At the r²SCAN with HSE06 band edges level, the hydrogen vacancy in RbHSO$_{4}$ (space group Pc) (site 2a at 0.0 0.43 0.3, in the growth that favours it most) (remark: further charges may be stable) shows a ΔH$_{f}$ (E$_{F}$ = E$_{VBM}$ + E$_{g}$/2) of -0.25 eV.
According to DFT-r2SCAN, ErBi$_{2}$O$_{4}$Cl(102) (space group P4/mmm) (outermost layer O, subsurface O and Bi, from the bulk band edges) (remark: 4f levels left out) has an ionization energy of 6.03 eV.
According to DFT-r2SCAN, a substitutionally disordered alloy of Pb$_{0.524}$Ba$_{0.476}$TiO$_{3}$ (space group P4mm) has a heat of formation of -2.95 eV per atom.
According to DFT-r2SCAN, ZrVGe(001) (space group I4/mmm) (outermost layer Zr, subsurface Ge) has a magnetization integrated within the sphere around each topmost V atom of 1.04 μ_B.
At the PBE0 level, the aluminum–strontium complex ($\mathrm{Al_{Hf}}$–$\mathrm{Sr_{Hf}}$) in ordered Hf$_{0.5}$Zr$_{0.5}$O$_{2}$ (space group Pc) (an ordered alloy) (remark: the host may rearrange around Al_Hf–Sr_Hf(0)) shows a binding energy E$_{b}$ (($\mathrm{Al_{Hf}}$–$\mathrm{Sr_{Hf}}$)$^{0}$ from $\mathrm{Al_{Hf}}^{0}$ + $\mathrm{Sr_{Hf}}^{0}$, positive if bound) of 1.22 eV.
At the r²SCAN with HSE06 band edges level, an interstitial hydrogen atom in Cu$_{2}$HgSiTeS$_{3}$ (space group Cm) (in the growth that favours it most) shows a defect formation energy at the valence band maximum (q = +1) of 0.76 eV and a defect formation energy at the valence band maximum (q = -1) of 2.39 eV.
According to DFT-r2SCAN, wurtsalt ZnZrN$_{2}$ has a heat of formation of -1.12 eV per atom.
At the r²SCAN+rVV10 level, a neutral Cd vacancy in Cd3BeTe4 (space group I-42m) (site 4d at 0 0.5 0.25, Cd-rich) shows a formation energy of 2.74 eV.
At the RPA+ on r²SCAN's orbitals level, $\mathrm{V_{Si}}$-mediated $\mathrm{S_{Si}}$ diffusion in 3C-SiC (q = 0, unpaired electrons: 2) (remark: r2SCAN's own value at that k-point differs by 0.31 eV from that with the cell's usual sampling, so the defect's levels disperse or its state differs; The program warned of lost_moment; this method missed its lab check) shows a migration energy for three-dimensional diffusion of 4.94 eV.
At the DFT-r2SCAN level, ordered Hf$_{0.25}$Zr$_{0.75}$N(110) (space group Pm$\bar{3}$m) (outermost layer a half layer of Zr$_{2}$N$_{2}$, subsurface HfZrN$_{2}$) shows an E$_{surf}$ of 2.26 J m-2.
At the r²SCAN+rVV10 level, the (010) surface of AuSeO3 (space group P-1) (ending in Se over O) shows a displacement of surface selenium atoms away from the middle of the slab of -0.08 Å.
At the DFT-r2SCAN level, Sr$_{2}$CaAg$_{2}$Al$_{7}$(01$\bar{1}$2) (space group R$\bar{3}$m) (outermost layer AgAl$_{2}$, subsurface Sr) shows an E$_{vac}$ − E$_{F}$ of 3.20 eV.
At the RPA+ on r²SCAN's orbitals level, tungsten diffusing interstitially in rutile GeO$_{2}$ (q = +6) (remark: r2SCAN's barrier changed by -0.87 eV from the smaller supercell to the larger, so it may not be converged in the cell's size; In r2SCAN a form with the displaced host atom further from the guest, or the host further rearranged, lies up to 0.9 eV below the lowest compact form; this method missed its lab check) shows a migration barrier along [0 0 1] of 1.78 eV.
At the r²SCAN with HSE06 band edges level, a phosphorus-on-gallium antisite in ordered Ga$_{0.75}$Al$_{0.25}$P (space group P$\bar{4}$3m) shows a transition level ε(1+/2+) measured from the VBM of 1.06 eV, a transition level ε(1+/2+) measured down from the CBM of 1.23 eV, a transition level ε(0/1+) measured from the VBM of 1.37 eV, a transition level ε(0/1+) measured down from the CBM of 0.92 eV, a transition level ε(1-/0) measured from the VBM of 1.95 eV and a transition level ε(1-/0) measured down from the CBM of 0.34 eV.
At the r²SCAN with HSE06 band edges level, the sulfur vacancy in Mg$_{2}$ZnSe$_{2}$S (space group Cmc2$_{1}$) shows a N$_{unpaired}$ (q = +2) of 0.00, a N$_{unpaired}$ (q = 0) of 0.00 and a N$_{unpaired}$ (q = -1) of 1.
At the r²SCAN with HSE06 band edges level, strontium-site lanthanum in double perovskite Sr$_{2}$SmSbO$_{6}$ shows a N$_{unpaired}$ (q = +1) of 0.00, a N$_{unpaired}$ (q = 0) of 1 and a N$_{unpaired}$ (q = -1) of 0.00.
According to DD-RSH-CAM, tellurium-site iodine in InGa$_{2}$Te$_{3}$ (space group C2/m) (site 4i at 0.47 0 0.68) has a transition level ε(1-/1+) measured from the VBM of 1.28 eV and a transition level ε(1-/1+) measured down from the CBM of 0.52 eV.
According to r²SCAN with HSE06 band edges, an interstitial hydrogen atom in gamma-BiB$_{3}$O$_{6}$ (in the growth that favours it most) has a defect formation energy at the valence band maximum (q = +1) of -1.70 eV, a defect formation energy at the valence band maximum (q = 0) of 2.40 eV and a defect formation energy at the valence band maximum (q = -1) of 5.95 eV.
At the DFT-HSE06 level, silicon-site phosphorus in AgGaSiSe$_{4}$ (space group I$\bar{4}$) shows a transition level ε(0/1+) measured from the VBM of 1.74 eV, a transition level ε(0/1+) measured down from the CBM of 0.90 eV, a transition level ε(1-/0) measured from the VBM of 1.86 eV and a transition level ε(1-/0) measured down from the CBM of 0.78 eV.
At the DFT-r2SCAN level, Hf2V4Fe3C3 (space group C2/c) shows a magnetic moment per atom of 0.00 μ_B/atom.
According to DFT-HSE06, Zr on La's site in LaBiCu2O2S2 (space group P4mm) has a transition level ε(0/1+) measured from the VBM of 1.42 eV and a transition level ε(0/1+) measured down from the CBM of 0.00 eV.
According to DFT-r2SCAN, a hole trapped by its own lattice distortion in HgBeS$_{2}$ (space group I$\bar{4}$2d) (remark: no self-trapped carrier was found) has an energy gain of the trapped state over the delocalized state of 0.00 eV.
According to r²SCAN+U, the (11-20) surface of Ni2ScSbO6 (space group R3) (ending in O over 2 O, from the bulk band edges) has an ionization energy of 7.55 eV.
At the DFT-r2SCAN level, Ni$_{3}$Cu(20$\bar{1}$) (space group C2/m) (outermost layer a half layer of Cu, subsurface Ni) shows an E$_{surf}$ of 2.23 J m-2.